Relaxed structures from a DFT study of interstitial Na at the threading edge (a-type) dislocation in GaN (P63mc)

They can include metastable forms and reference structures, such as a clean host or a free molecule. Learned potentials proposed many of the starting structures, and made any amorphous part.

The defect in the dipole's cell (Ga340N340Na, charge -1), relaxed in r2SCAN:
681
Lattice="27.1075 0 -0.0001 1.6682 27.6389 -0.0003 0 0 10.3674" pbc="T T T"
Ga 19.43 0.183 0
Ga 22.788 0.176 0.002
Ga 16.022 0.371 0.002
Ga 26.207 0.358 0.005
Ga 2.513 0.552 0.005
Ga 12.64 0.555 0
Ga 5.908 0.711 0.003
Ga 9.262 0.716 0.001
Ga 21.123 2.892 -0.001
Ga 24.44 2.938 0.001
Ga 0.711 3.094 0.002
Ga 4.131 3.296 0.002
Ga 7.592 3.478 0.002
Ga 24.291 8.406 0.001
Ga 27.403 8.515 0.003
Ga 3.333 8.723 0.003
Ga 22.71 11.162 0
Ga 25.771 11.24 0.004
Ga 1.673 11.441 0.002
Ga 24.232 13.955 0.004
Ga 27.228 14.162 0.003
Ga 3.088 14.438 0.003
Ga 6.116 14.612 0.001
Ga 22.726 16.626 0.006
Ga 25.687 16.864 -0.001
Ga 1.546 17.151 0.007
Ga 4.577 17.333 0.006
Ga 7.65 17.408 0.002
Ga 27.024 19.86 0.016
Ga 2.972 20.049 0.009
Ga 6.079 20.153 0.005
Ga 9.205 20.174 0.001
Ga 4.39 22.85 0.003
Ga 7.616 22.919 0.001
Ga 22.768 25.022 0.012
Ga 19.235 25.294 0.011
Ga 26.28 25.255 0.012
Ga 2.585 25.458 0.006
Ga 5.935 25.602 0.003
Ga 9.243 25.65 0.001
Ga 21.261 19.148 0.051
Na 22.253 21.576 1.403
N 21.298 19.52 1.829
N 20.316 22.547 1.828
N 21.161 8.39 1.948
N 18.038 8.456 1.946
N 14.949 8.602 1.945
N 3.338 8.741 1.943
N 11.935 8.819 1.934
N 6.166 9.15 1.895
N 9.12 9.203 1.887
N 19.65 11.212 1.937
N 22.709 11.176 1.94
N 25.762 11.257 1.944
N 16.62 11.355 1.937
N 1.661 11.458 1.943
N 13.628 11.56 1.935
N 4.592 11.776 1.929
N 10.695 11.836 1.921
N 7.637 11.928 1.92
N 21.193 13.962 1.924
N 24.22 13.984 1.935
N 18.188 14.105 1.927
N 27.214 14.176 1.94
N 15.207 14.317 1.931
N 3.067 14.46 1.941
N 12.231 14.535 1.931
N 6.104 14.628 1.936
N 9.184 14.651 1.933
N 22.718 16.704 1.924
N 19.731 16.835 1.909
N 25.687 16.863 1.929
N 16.771 17.073 1.919
N 1.533 17.17 1.948
N 4.568 17.347 1.945
N 13.775 17.267 1.932
N 7.646 17.417 1.942
N 10.729 17.389 1.938
N 24.144 19.531 1.904
N 18.397 19.817 1.901
N 15.382 19.998 1.926
N 12.312 20.123 1.939
N 6.081 20.158 1.949
N 9.202 20.179 1.946
N 25.093 22.496 1.933
N 17.225 22.648 1.924
N 28.321 22.717 1.945
N 14.028 22.811 1.942
N 19.437 0.147 1.969
N 22.788 0.142 1.972
N 16.024 0.34 1.965
N 26.21 0.325 1.968
N 2.514 0.522 1.967
N 12.636 0.531 1.963
N 5.906 0.693 1.971
N 9.257 0.7 1.97
N 17.813 2.93 1.963
N 21.124 2.872 1.963
N 24.439 2.912 1.966
N 0.712 3.063 1.966
N 14.445 3.096 1.963
N 4.131 3.264 1.97
N 11.042 3.296 1.968
N 7.59 3.471 1.983
N 19.516 5.633 1.957
N 22.763 5.618 1.959
N 16.254 5.726 1.959
N 26.035 5.685 1.962
N 2.257 5.843 1.966
N 12.936 5.9 1.962
N 5.676 6.115 1.977
N 9.522 6.176 1.974
N 24.293 8.411 1.95
N 27.405 8.526 1.95
N 27.041 19.879 1.959
N 2.98 20.06 1.951
N 4.408 22.845 1.955
N 7.618 22.913 1.954
N 10.825 22.902 1.95
N 22.787 24.946 1.982
N 19.237 25.246 1.969
N 26.3 25.224 1.976
N 2.596 25.436 1.965
N 15.863 25.416 1.953
N 5.937 25.584 1.964
N 9.239 25.636 1.962
N 12.535 25.576 1.958
Ga 19.459 2.003 2.593
Ga 22.78 2 2.594
Ga 16.091 2.169 2.595
Ga 26.16 2.16 2.597
Ga 2.461 2.354 2.599
Ga 12.704 2.365 2.595
Ga 5.892 2.545 2.601
Ga 9.29 2.554 2.599
Ga 21.134 4.716 2.593
Ga 17.864 4.774 2.591
Ga 24.409 4.756 2.594
Ga 0.626 4.895 2.596
Ga 14.552 4.927 2.592
Ga 4.02 5.093 2.602
Ga 11.168 5.13 2.597
Ga 7.581 5.329 2.637
Ga 19.578 7.476 2.592
Ga 22.732 7.46 2.594
Ga 25.886 7.523 2.596
Ga 16.443 7.566 2.592
Ga 1.903 7.663 2.599
Ga 13.348 7.719 2.593
Ga 4.936 7.874 2.599
Ga 10.348 7.928 2.593
Ga 21.169 10.227 2.591
Ga 24.257 10.248 2.595
Ga 18.094 10.297 2.59
Ga 15.058 10.446 2.589
Ga 27.326 10.363 2.598
Ga 3.232 10.577 2.595
Ga 12.066 10.656 2.587
Ga 6.152 10.943 2.593
Ga 9.149 10.985 2.588
Ga 19.654 13.046 2.584
Ga 22.707 13.003 2.59
Ga 25.764 13.086 2.597
Ga 16.64 13.198 2.584
Ga 1.666 13.293 2.595
Ga 13.655 13.404 2.584
Ga 4.628 13.587 2.596
Ga 10.682 13.644 2.59
Ga 7.651 13.724 2.593
Ga 21.183 15.785 2.578
Ga 24.231 15.797 2.6
Ga 18.192 15.946 2.58
Ga 27.242 15.999 2.598
Ga 15.222 16.163 2.579
Ga 3.098 16.285 2.599
Ga 6.125 16.444 2.596
Ga 12.226 16.361 2.588
Ga 9.185 16.467 2.593
Ga 22.672 18.517 2.606
Ga 25.69 18.65 2.6
Ga 19.792 18.691 2.583
Ga 16.844 18.921 2.57
Ga 1.515 19.001 2.606
Ga 13.821 19.102 2.583
Ga 4.557 19.173 2.599
Ga 7.649 19.243 2.594
Ga 10.748 19.217 2.59
Ga 18.795 21.622 2.574
Ga 26.851 21.712 2.603
Ga 15.594 21.824 2.579
Ga 2.852 21.885 2.598
Ga 6.033 21.987 2.593
Ga 9.222 22.01 2.59
Ga 12.409 21.954 2.584
Ga 20.869 24.192 2.617
Ga 24.636 24.279 2.616
Ga 17.496 24.457 2.577
Ga 28.066 24.528 2.599
Ga 14.164 24.638 2.583
Ga 4.304 24.673 2.594
Ga 7.602 24.747 2.592
Ga 10.876 24.736 2.588
Ga 22.769 26.85 2.594
Ga 19.347 27.05 2.607
Ga 26.209 27.059 2.597
Ga 15.956 27.24 2.591
Ga 2.521 27.263 2.597
Ga 5.911 27.422 2.595
Ga 12.585 27.414 2.591
Ga 9.252 27.479 2.594
Ga 7.659 8.441 2.719
Ga 24.246 21.116 2.868
N 19.582 7.473 4.54
N 22.733 7.46 4.542
N 25.882 7.524 4.541
N 16.452 7.559 4.537
N 1.888 7.658 4.537
N 13.371 7.704 4.531
N 4.907 7.852 4.527
N 10.387 7.899 4.52
N 7.666 8.151 4.514
N 21.17 10.215 4.533
N 24.263 10.237 4.536
N 18.09 10.28 4.531
N 27.333 10.35 4.537
N 15.053 10.424 4.53
N 3.244 10.559 4.533
N 12.059 10.634 4.526
N 6.169 10.899 4.51
N 9.137 10.944 4.504
N 19.647 13.022 4.521
N 22.714 12.987 4.527
N 25.776 13.074 4.533
N 16.627 13.172 4.524
N 1.685 13.274 4.535
N 13.638 13.377 4.526
N 4.647 13.562 4.527
N 10.667 13.619 4.521
N 7.653 13.701 4.52
N 21.181 15.754 4.503
N 24.238 15.796 4.526
N 18.182 15.917 4.513
N 27.254 15.988 4.535
N 15.203 16.132 4.521
N 3.112 16.265 4.537
N 12.21 16.339 4.526
N 6.131 16.428 4.533
N 9.179 16.451 4.529
N 22.659 18.518 4.508
N 19.79 18.644 4.494
N 25.669 18.674 4.53
N 16.821 18.884 4.508
N 1.509 18.988 4.545
N 13.808 19.083 4.527
N 4.556 19.162 4.542
N 7.646 19.234 4.539
N 10.74 19.206 4.534
N 18.718 21.611 4.503
N 15.574 21.822 4.533
N 6.026 21.99 4.549
N 9.216 22.012 4.545
N 12.399 21.954 4.54
N 17.506 24.488 4.542
N 14.163 24.659 4.547
N 19.457 2.025 4.558
N 22.786 2.026 4.559
N 16.097 2.185 4.556
N 26.163 2.193 4.557
N 2.462 2.388 4.561
N 12.704 2.395 4.559
N 5.892 2.568 4.57
N 9.288 2.576 4.569
N 21.136 4.729 4.551
N 17.866 4.788 4.55
N 24.411 4.774 4.552
N 0.623 4.92 4.554
N 14.561 4.942 4.551
N 4.017 5.122 4.563
N 11.173 5.154 4.56
N 7.585 5.339 4.595
N 23.789 21.28 4.588
N 26.772 21.707 4.563
N 2.834 21.886 4.553
N 20.973 24.168 4.562
N 24.635 24.311 4.581
N 28.059 24.541 4.563
N 4.3 24.69 4.557
N 7.599 24.761 4.554
N 10.873 24.75 4.55
N 22.777 26.884 4.567
N 19.366 27.042 4.566
N 26.214 27.097 4.562
N 2.522 27.294 4.56
N 15.957 27.272 4.554
N 5.912 27.447 4.561
N 12.581 27.44 4.556
N 9.251 27.5 4.559
Ga 18.418 19.799 5.137
Ga 19.428 0.161 5.182
Ga 22.784 0.168 5.185
Ga 16.041 0.337 5.184
Ga 26.208 0.36 5.189
Ga 2.515 0.554 5.189
Ga 12.644 0.552 5.183
Ga 5.908 0.712 5.187
Ga 9.263 0.716 5.185
Ga 17.811 2.946 5.181
Ga 21.121 2.886 5.183
Ga 24.439 2.936 5.184
Ga 0.711 3.095 5.186
Ga 14.453 3.111 5.181
Ga 4.132 3.297 5.186
Ga 11.047 3.325 5.182
Ga 7.593 3.478 5.186
Ga 19.517 5.64 5.18
Ga 22.761 5.628 5.182
Ga 16.259 5.734 5.177
Ga 26.03 5.698 5.182
Ga 2.25 5.857 5.179
Ga 12.948 5.906 5.172
Ga 5.68 6.138 5.174
Ga 9.521 6.206 5.169
Ga 18.04 8.449 5.18
Ga 21.16 8.387 5.182
Ga 24.29 8.409 5.185
Ga 27.401 8.518 5.187
Ga 14.957 8.587 5.18
Ga 3.333 8.723 5.187
Ga 11.948 8.796 5.179
Ga 6.203 9.096 5.166
Ga 9.098 9.149 5.16
Ga 19.645 11.204 5.179
Ga 22.709 11.17 5.183
Ga 25.766 11.249 5.187
Ga 16.615 11.341 5.177
Ga 1.671 11.441 5.187
Ga 13.624 11.539 5.177
Ga 4.616 11.748 5.181
Ga 10.681 11.809 5.176
Ga 7.643 11.904 5.177
Ga 21.186 13.96 5.175
Ga 24.217 13.986 5.184
Ga 18.183 14.098 5.17
Ga 27.225 14.162 5.189
Ga 15.199 14.297 5.173
Ga 3.086 14.438 5.187
Ga 12.221 14.514 5.178
Ga 6.115 14.612 5.185
Ga 9.183 14.636 5.181
Ga 22.679 16.733 5.164
Ga 19.742 16.856 5.157
Ga 25.682 16.866 5.192
Ga 16.772 17.056 5.165
Ga 1.543 17.151 5.191
Ga 13.774 17.25 5.175
Ga 4.576 17.332 5.19
Ga 7.651 17.407 5.186
Ga 10.729 17.377 5.182
Ga 24.081 19.527 5.228
Ga 21.284 19.779 5.204
Ga 27.019 19.863 5.192
Ga 2.973 20.049 5.194
Ga 15.4 19.985 5.169
Ga 12.32 20.115 5.179
Ga 6.08 20.153 5.189
Ga 9.205 20.174 5.185
Ga 20.631 22.158 5.216
Ga 25.027 22.504 5.247
Ga 17.268 22.644 5.166
Ga 28.285 22.712 5.199
Ga 14.042 22.813 5.175
Ga 4.399 22.852 5.191
Ga 7.618 22.919 5.187
Ga 10.831 22.906 5.182
Ga 22.747 24.98 5.185
Ga 19.3 25.154 5.186
Ga 26.287 25.262 5.194
Ga 15.887 25.426 5.177
Ga 2.59 25.462 5.191
Ga 5.938 25.603 5.188
Ga 12.545 25.589 5.18
Ga 9.244 25.65 5.185
N 16.024 0.339 7.147
N 12.637 0.529 7.147
N 17.812 2.931 7.147
N 21.124 2.873 7.147
N 24.44 2.913 7.149
N 0.711 3.062 7.15
N 14.445 3.095 7.146
N 19.516 5.633 7.141
N 22.764 5.618 7.142
N 16.253 5.726 7.142
N 26.035 5.685 7.145
N 2.257 5.842 7.149
N 12.936 5.9 7.146
N 21.161 8.389 7.131
N 24.293 8.41 7.133
N 18.037 8.455 7.13
N 27.406 8.525 7.133
N 14.948 8.601 7.128
N 3.338 8.742 7.126
N 11.934 8.819 7.118
N 6.166 9.15 7.079
N 9.12 9.203 7.071
N 19.649 11.208 7.12
N 22.71 11.172 7.123
N 25.764 11.254 7.126
N 16.619 11.354 7.12
N 1.661 11.46 7.127
N 13.628 11.56 7.119
N 4.592 11.776 7.112
N 10.694 11.836 7.105
N 7.637 11.928 7.104
N 21.191 13.951 7.109
N 24.225 13.974 7.116
N 18.187 14.102 7.109
N 27.213 14.181 7.126
N 15.207 14.318 7.115
N 3.067 14.461 7.124
N 12.23 14.535 7.115
N 6.103 14.629 7.12
N 9.184 14.651 7.117
N 22.72 16.656 7.082
N 19.735 16.824 7.089
N 25.683 16.883 7.125
N 16.77 17.077 7.107
N 1.533 17.173 7.131
N 4.567 17.348 7.129
N 13.774 17.267 7.115
N 7.646 17.418 7.126
N 10.729 17.39 7.122
N 24.129 19.531 7.132
N 21.345 19.561 7.12
N 18.401 19.819 7.078
N 27.032 19.877 7.132
N 15.386 19.996 7.11
N 2.974 20.059 7.135
N 12.313 20.123 7.123
N 6.077 20.158 7.133
N 9.201 20.179 7.13
N 20.458 22.485 7.106
N 17.249 22.645 7.12
N 4.388 22.839 7.143
N 14.033 22.81 7.129
N 7.612 22.911 7.14
N 10.825 22.901 7.135
N 19.246 25.232 7.143
N 15.869 25.412 7.139
N 5.933 25.581 7.148
N 9.238 25.635 7.146
N 12.536 25.574 7.142
N 22.788 0.147 7.156
N 19.436 0.154 7.153
N 26.207 0.321 7.153
N 2.511 0.518 7.152
N 5.904 0.691 7.155
N 9.257 0.699 7.153
N 4.13 3.262 7.154
N 11.042 3.296 7.152
N 7.589 3.47 7.167
N 5.676 6.114 7.16
N 9.522 6.176 7.157
N 24.972 22.466 7.191
N 28.256 22.694 7.15
N 22.78 24.978 7.166
N 26.284 25.215 7.159
N 2.586 25.426 7.15
Ga 21.181 15.773 7.75
Ga 18.193 15.945 7.745
Ga 22.665 18.452 7.72
Ga 19.823 18.69 7.684
Ga 16.858 18.929 7.746
Ga 18.869 21.631 7.676
Ga 15.61 21.824 7.743
Ga 20.899 24.175 7.726
Ga 17.513 24.454 7.746
Ga 19.458 2.006 7.774
Ga 22.781 2.002 7.776
Ga 16.09 2.168 7.774
Ga 26.159 2.157 7.78
Ga 2.46 2.351 7.783
Ga 12.704 2.365 7.778
Ga 5.891 2.543 7.785
Ga 9.29 2.553 7.783
Ga 21.134 4.717 7.776
Ga 17.863 4.775 7.774
Ga 24.41 4.756 7.777
Ga 0.626 4.894 7.78
Ga 14.552 4.927 7.774
Ga 4.02 5.092 7.785
Ga 11.168 5.13 7.78
Ga 7.58 5.328 7.821
Ga 19.578 7.475 7.775
Ga 22.733 7.46 7.777
Ga 25.887 7.523 7.78
Ga 16.442 7.566 7.775
Ga 1.904 7.662 7.782
Ga 13.348 7.719 7.776
Ga 4.936 7.874 7.783
Ga 10.348 7.928 7.777
Ga 21.168 10.226 7.774
Ga 24.258 10.246 7.778
Ga 18.092 10.295 7.772
Ga 15.057 10.445 7.772
Ga 27.327 10.361 7.78
Ga 3.232 10.578 7.778
Ga 12.065 10.656 7.77
Ga 6.152 10.944 7.776
Ga 9.148 10.985 7.772
Ga 19.65 13.041 7.764
Ga 22.71 13 7.77
Ga 25.768 13.081 7.777
Ga 16.639 13.197 7.764
Ga 1.665 13.296 7.779
Ga 13.655 13.404 7.767
Ga 4.628 13.588 7.779
Ga 10.682 13.644 7.773
Ga 7.651 13.724 7.776
Ga 24.24 15.787 7.767
Ga 27.238 16.01 7.78
Ga 15.222 16.165 7.761
Ga 3.097 16.287 7.781
Ga 6.124 16.445 7.78
Ga 12.226 16.362 7.77
Ga 9.184 16.468 7.776
Ga 25.672 18.692 7.794
Ga 1.502 19.007 7.783
Ga 13.825 19.103 7.763
Ga 4.552 19.175 7.782
Ga 7.647 19.244 7.777
Ga 10.749 19.218 7.772
Ga 26.722 21.682 7.787
Ga 2.815 21.882 7.779
Ga 6.022 21.987 7.777
Ga 9.22 22.01 7.773
Ga 12.412 21.953 7.766
Ga 24.597 24.284 7.794
Ga 28.046 24.514 7.781
Ga 14.168 24.637 7.763
Ga 4.297 24.669 7.778
Ga 7.599 24.746 7.776
Ga 10.876 24.735 7.771
Ga 22.766 26.861 7.769
Ga 19.349 27.043 7.759
Ga 26.203 27.052 7.779
Ga 15.959 27.239 7.77
Ga 2.516 27.256 7.78
Ga 5.909 27.42 7.779
Ga 12.585 27.413 7.773
Ga 9.252 27.478 7.777
Ga 7.659 8.441 7.903
Ga 23.674 21.2 7.887
N 22.755 18.387 9.65
N 19.706 18.571 9.628
N 19.457 2.037 9.741
N 22.787 2.03 9.742
N 16.09 2.205 9.737
N 26.163 2.191 9.741
N 2.461 2.386 9.745
N 12.702 2.397 9.742
N 21.137 4.732 9.734
N 17.866 4.792 9.733
N 24.411 4.775 9.736
N 0.623 4.919 9.738
N 14.558 4.949 9.734
N 4.017 5.121 9.747
N 11.171 5.155 9.744
N 19.581 7.473 9.723
N 22.733 7.46 9.725
N 25.883 7.522 9.725
N 16.451 7.56 9.72
N 1.89 7.656 9.721
N 13.369 7.706 9.714
N 4.907 7.852 9.711
N 10.387 7.899 9.704
N 7.666 8.151 9.698
N 21.169 10.212 9.716
N 24.265 10.234 9.72
N 18.087 10.277 9.714
N 27.338 10.344 9.721
N 15.049 10.421 9.713
N 3.245 10.559 9.717
N 12.057 10.634 9.709
N 6.17 10.899 9.694
N 9.136 10.944 9.688
N 19.641 13.014 9.704
N 22.718 12.978 9.709
N 25.789 13.059 9.715
N 16.617 13.163 9.705
N 1.688 13.274 9.718
N 13.635 13.377 9.709
N 4.648 13.562 9.711
N 10.666 13.619 9.704
N 7.653 13.701 9.704
N 21.183 15.736 9.691
N 24.27 15.754 9.701
N 18.151 15.889 9.686
N 27.259 15.99 9.717
N 15.198 16.134 9.704
N 3.114 16.266 9.72
N 12.207 16.339 9.709
N 6.131 16.428 9.716
N 9.178 16.451 9.713
N 25.672 18.684 9.722
N 16.828 18.895 9.693
N 1.507 18.989 9.728
N 13.808 19.083 9.709
N 4.555 19.163 9.726
N 7.645 19.235 9.722
N 10.74 19.206 9.718
N 18.755 21.599 9.658
N 26.723 21.688 9.742
N 15.581 21.816 9.707
N 2.817 21.884 9.734
N 6.02 21.99 9.732
N 9.216 22.011 9.728
N 12.403 21.953 9.722
N 20.926 24.302 9.712
N 17.507 24.49 9.727
N 28.047 24.538 9.746
N 4.296 24.688 9.741
N 10.873 24.749 9.733
N 14.163 24.657 9.729
N 7.597 24.761 9.737
N 19.35 27.106 9.732
N 26.21 27.091 9.745
N 2.519 27.291 9.743
N 15.955 27.276 9.736
N 5.91 27.446 9.744
N 12.581 27.439 9.74
N 9.25 27.499 9.743
N 5.892 2.567 9.753
N 9.287 2.576 9.752
N 7.584 5.339 9.778
N 23.576 21.301 9.758
N 24.614 24.31 9.764
N 22.774 26.901 9.75
Ga 6.203 9.095 10.35
Ga 9.098 9.149 10.343
Ga 19.697 16.762 10.35
Ga 16.761 17.056 10.347
Ga 24.084 19.55 10.342
Ga 18.415 19.785 10.347
Ga 24.98 22.465 10.336
Ga 17.223 22.647 10.349
Ga 17.81 2.953 10.365
Ga 14.447 3.121 10.366
Ga 11.045 3.326 10.366
Ga 19.517 5.641 10.364
Ga 22.762 5.628 10.366
Ga 16.258 5.735 10.361
Ga 26.03 5.698 10.366
Ga 2.25 5.856 10.363
Ga 12.945 5.909 10.356
Ga 5.68 6.138 10.358
Ga 9.52 6.207 10.353
Ga 18.039 8.448 10.364
Ga 21.16 8.385 10.366
Ga 14.955 8.586 10.364
Ga 11.947 8.797 10.363
Ga 19.644 11.197 10.363
Ga 16.611 11.335 10.361
Ga 13.623 11.539 10.36
Ga 4.616 11.748 10.365
Ga 10.68 11.809 10.359
Ga 7.642 11.904 10.361
Ga 21.184 13.936 10.359
Ga 18.17 14.075 10.357
Ga 15.195 14.297 10.356
Ga 12.219 14.515 10.362
Ga 9.182 14.636 10.365
Ga 13.768 17.249 10.359
Ga 10.727 17.377 10.366
Ga 15.394 19.979 10.355
Ga 12.319 20.114 10.364
Ga 20.153 22.671 10.366
Ga 28.259 22.706 10.359
Ga 14.041 22.813 10.359
Ga 10.832 22.905 10.365
Ga 15.875 25.433 10.362
Ga 12.543 25.589 10.364
